Computed values

SiCl4 on Ni-terminated delta-Ni2Si(100) (axes b < a < c) by rev-vdW-DF2 → shortest bond from adsorbate Cl to surface Ni 2.32 Å, longest Cl-Si bond length within the adsorbate 2.08 Å
oxygen vacancy near the Al2O3/GaN(0001) interface, 2.7 Å into the amorphous Al2O3 from interface 1, the Ga face, (0001), of GaN against Al2O3, total charge +1, reaction: H in the O vacancy → the vacancy + H on a nearby anion by HSE06 + transition-state theory with a kT/h prefactor (remark: one path at one site in one model; not checked against measurements) → log10 of the zero-point-corrected forward rate per second (at 125 °C) -12.5, log10 of the zero-point-corrected forward rate per second (at 400 °C) -1.9, log10 of the zero-point-corrected reverse rate per second (at 125 °C) 6.9, log10 of the zero-point-corrected reverse rate per second (at 400 °C) 9.6
amorphous In-Ga-Zn oxide (In:Ga:Zn = 1:2:1), O atom (bonded to 1 In, 1 Ga and 1 Zn; 1.98 Å from the defect) at interstitial H (charge +1; as a hydroxyl; nearest metals Ga at 2.4 Å, Ga at 2.4 Å, Zn at 2.4 Å, Ga at 2.7 Å and Zn at 2.9 Å) by HSE06 on r2SCAN geometries (remark: such values missed their lab check; a learned potential made the glass) → quadrupole coupling C_Q of ¹⁷O 4.41 MHz
SiMe3Cl adsorbed on bare Si0.5Ge0.5(100), with buckled dimers (p(2×2)), coverage 0.82 per nm², reacted: split into SiC3H9 (on Ge) and Cl (on Si), 1 Si-Cl bond opened by HSE06-D3//r2SCAN+rVV10 (remark: the same calculation in r2SCAN+rVV10 missed its lab check; one random arrangement of the alloy; other products may be lower) → reactive adsorption energy from the gas (negative if exothermic) -2.19 eV
binding of neutral C4H7NO4 to [TaO(OH)3(H2O)2] in water yielding [Ta(C4H5NO4)(OH)3] and 3 H2O, ligand, in any protonation state: L-aspartate by ωB97M-V/SMD//B3LYP-D4 with 12 explicit outer waters plus a DLPNO-CCSD(T) correction found without them (remark: not checked against measurements, and ωB97M-V/SMD's mean absolute error on binding constants is 1.8 log units) → log10 of the equilibrium constant at 25 °C 0.4
clean C54 TiSi2(001) surface, surface Ti atom (bonded to 2 H and 8 Si, and to C of the adsorbate; level with the adsorbate-free surface's top heavy atom) beside reacted Sn(NMe2)4 (split into C2H6NSn (on Si and Ti), 2 × C2H6N (on Ti) and C2H6N (on Si)), adsorbate coverage of 0.64 per nm² by r2SCAN+rVV10 (remark: the thin slab distorts; the surface is metastable, as it has a lower form; other products may be lower) → shortest bond length Ti-H 2.13 Å, longest bond length Ti-H 2.20 Å, shortest bond length Ti-Si 2.58 Å, longest bond length Ti-Si 2.86 Å, bond length Ti-C (to the adsorbate) 2.61 Å
bare (100) facet of NiO, etch step CF4(g) → CF3 (on 1 Ni and 1 O) + F (on 1 Ni) (CF4 breaking its C-F bond), 1.38 nm² surface cell by transition-state theory on rev-vdW-DF2//r2SCAN+rVV10 (remark: not checked against measurements; its electronic state is in doubt; no Hubbard U) → log10 of the rate of crossing the barrier in s⁻¹ (from the gas at 1 Torr, per free site, 25 °C) -29.6, log10 of the rate of crossing the barrier in s⁻¹ (from the gas at 1 Torr, per free site, 250 °C) -15.5, log10 of the rate of crossing the barrier in s⁻¹ (from the gas at 1 Torr, per free site, 600 °C) -7.8, log10 of the rate constant of crossing the barrier in s⁻¹ (from the adsorbed state, 25 °C) -21.5, log10 of the rate constant of crossing the barrier in s⁻¹ (from the adsorbed state, 250 °C) -6.7
a-Ga2O3 containing one V_O, independent structural model 4 with 180 atoms by r²SCAN (remark: a learned potential made the glass; not checked against measurements; the RPA puts such levels lower in energy; corrected for the glass's own relaxation) → transition level below conduction band (+2/0, between each charge's most stable site) 0.09 eV